Computed values

Task: estimate the r2SCAN meta-GGA result for a neutral Ga vacancy in Co2GaGe [Fm-3m] (32-atom cell, from the pure elements) (remark: doubtful).
Answer: defect formation enthalpy ΔH_f 0.9 eV

Q: What does r2SCAN meta-GGA give for Hf substituting for Y in YS₂ [C2/m, no. 12] (1 in 8)?
A: The a-axis lattice constant is 8.884 Å, the unit-cell parameter b is 4.182 Å, the cell length c is 7.280 Å, the mean dopant-site bond length (CN = 7) is 2.652 Å and the relative change in mean atomic volume is -2.463 %.

Task: estimate the DFT (PBEsol) result for TiVGe [P4/nmm, no. 129].
Answer: atomic volume 15 Å³ per atom

Q: What does M11 give for Zr₃SiO₈ [I4̄2m, no. 121]?
A: The calculated widest band gap in the vicinity of the Fermi level is 11.30 eV and the calculated occupied-unoccupied gap is 11.30 eV.

Task: estimate the r2SCAN+D3(BJ)-ATM result for the Pd₆CuAl₂ (100) surface [Fmmm, no. 69] (8.0 Å film).
Answer: surface energy 1.9 J m⁻²

Q: What does DFT (PBEsol) give for a neutral missing Ti atom in TiNiSi₄ [C2/m, no. 12] (36-atom cell, from the pure elements)?
A: The defect formation enthalpy ΔH_f is 3.0 eV.

Task: estimate the DFT (PBEsol) result for a neutral Sc vacancy in Sc2Co2Si [C2/m] (35-atom cell, from the pure elements).
Answer: defect formation enthalpy ΔH_f 3.3 eV

Q: What does r2SCAN+D3(BJ)-ATM give for the (10-11) surface of Ce2N2Se [P-3m1] (9.1 Å film)?
A: The electron affinity χ is 1.7 eV.

Q: What does r2SCAN meta-GGA give for SiN2 [Pa-3]?
A: The atomic volume is 7 Å³ per atom.

Task: estimate the vdW-DF3-opt2 result for neutral Ru on the Nb site in NbRuGe [P6̄m2, no. 187] (36-atom cell).
Answer: density of electronic states g(E) within roughly 0.4 eV on either side of the Fermi level 0.542 states/eV per atom

Q: What does AM05 give for Mo substituting for V in NbVP [P31m] (1 in 9)?
A: The density of electronic states g(E) within roughly 0.4 eV on either side of the Fermi level is 0.571 states/eV per atom.

Task: estimate the DFT (PBEsol) result for Sc substituting for Pt in orthorhombic PtSi [Pnma] (1 in 16).
Answer: density of electronic states g(E) within roughly 0.4 eV on either side of the Fermi level 0.292 states/eV per atom

Task: estimate the r2SCAN meta-GGA result for the Ca₂HfIr₃ (101̄0) surface [P6₃/mmc, no. 194] (9.8 Å film).
Answer: workfunction 3.2 eV

Task: estimate the r2SCAN meta-GGA result for a neutral missing N atom (site 3 of 6) in TaW₄MoN₆ [P3m1, no. 156] (48-atom cell).
Answer: average outward displacement of the defect's nearest neighbors -0.041 Å and maximum atomic displacement in the host lattice 0.132 Å

Q: What does HSE06 hybrid DFT give for ordered Ti₄Al₁.₅Ga₁.₅ [C2/m, no. 12]?
A: The density of electronic states g(E) within roughly 0.4 eV on either side of the Fermi level is 0.396 states/eV per atom and the formation energy referenced to the P6/mmm phases of Ti₄Al₃ and Ti₄Ga₃ is -9.910 meV atom⁻¹.

Q: What does PET-OMAD-S (machine-learned potential) give for Ta₃TiV₆Cu₂ [R3m, no. 160]?
A: The incompressibility is 172 GPa.

Task: estimate the PET-OMat-S (machine-learned potential) result for neutral vanadium on the Ag site in V₂PdAgS₄ [P3̄m1, no. 164] (32-atom cell, from the pure elements).
Answer: defect formation enthalpy ΔH_f 1.2 eV

Task: estimate the mBEEF result for the LaNiGe (100) surface [P4/nmm, no. 129] (6.3 Å film).
Answer: density of electronic states g(E) within roughly 0.2 eV on either side of the Fermi level 1.009 states/eV per atom

Q: What does DFT (PBEsol) give for H₄Pb₂CuO₄Cl₂ [P4mm, no. 99]?
A: The maximum atom-resolved spin moment is 0.603 μ_B.

Task: estimate the DFT (PBEsol) result for MgSc5Cu6 [Immm].
Answer: density of electronic states g(E) within roughly 0.4 eV on either side of the Fermi level 0.704 states/eV per atom

Task: estimate the r2SCAN+rVV10 result for BaTiNiAs₂ [I4̄m2, no. 119] (remark: doubtful: it includes the strain energy of another functional's geometry).
Answer: heat of formation -1.1 eV atom⁻¹

Task: estimate the DFT-LDA result for the (110) surface of PdCu2Al [F-43m] (8.3 Å film) (remark: doubtful).
Answer: density of electronic states g(E) within roughly 0.2 eV on either side of the Fermi level 0.295 states/eV per atom

Task: estimate the r2SCAN-L result for Ge substituting for Al (next to 7 Al, 3 Ir and 1 V) in VIr₂Al₈ [Immm, no. 71] (1 in 32).
Answer: density of electronic states g(E) within roughly 0.4 eV on either side of the Fermi level 0.203 states/eV per atom

Q: What does r2SCAN meta-GGA give for HfSn₂PtS₈ [P3m1, no. 156]?
A: The calculated widest band gap in the vicinity of the Fermi level is 1.095 eV and the calculated occupied-unoccupied gap is 1.095 eV.